DFT results

When Ga3AsSb2 in Cmc21 is calculated with vdW-DF-cx (remark: doubtful: it includes the strain energy of another functional's geometry), the energy of formation is -0.14 eV per atom.

We ran PBE+D3(BJ) on a nanosheet of WMoS<sub>2</sub>Se<sub>2</sub> in Cm, #8 (1 monolayer) and found that its energy of formation is -0.70 eV per atom.

We ran DFT (PBE) on a nanosheet of Pt<sub>2</sub>PBr in R3m, #160 (1 monolayer) (remark: doubtful: it includes the strain energy of another functional's geometry) and found that its energy of formation is -0.22 eV per atom.

As measured, Mg3P2 (cubic, Ia-3) has a formation enthalpy of -466 kJ/mol. When Mg3P2 in P-3m1 is calculated with SevenNet-0 (machine-learned potential), the energy of formation is -0.64 eV per atom.

We ran r2SCAN meta-GGA on Hf<sub>2</sub>Sn<sub>2</sub>Se<sub>3</sub>S<sub>5</sub> in Cm, #8 (remark: doubtful: it includes the strain energy of another functional's geometry) and found that its energy of formation is -1.04 eV per atom.

We ran r2SCAN meta-GGA on MgZn<sub>3</sub>SnSiO<sub>8</sub> in R3m, #160 and found that its energy of formation is -2.08 eV per atom.

We ran DFT (PBEsol) on Ba<sub>2</sub>SrCdGe<sub>4</sub>Si in Cm, #8 and found that its energy of formation is -0.45 eV per atom.

We ran PET-OMat-S (machine-learned potential) on WMoN<sub>2</sub> in P3m1, #156 and found that its energy of formation is -0.39 eV per atom.

When In2Ga2SSe3 in P3m1 is calculated with r²SCAN+D3(BJ) (remark: doubtful: it includes the strain energy of another functional's geometry), the energy of formation is -0.67 eV per atom.

We ran DFT-LDA on Mo2CrN3 in P-6m2 (remark: doubtful: it includes the strain energy of another functional's geometry) and found that its energy of formation is -0.99 eV per atom.

We ran PBE+D3 on Sn<sub>2</sub>GeSi<sub>2</sub>CN<sub>8</sub> in Pm, #6 (remark: doubtful: it includes the strain energy of another functional's geometry) and found that its energy of formation is -0.01 eV per atom.

We ran r2SCAN meta-GGA on RuCoSi<sub>2</sub> in P2<sub>1</sub>, #4 (remark: doubtful: it includes the strain energy of another functional's geometry) and found that its energy of formation is -0.56 eV per atom.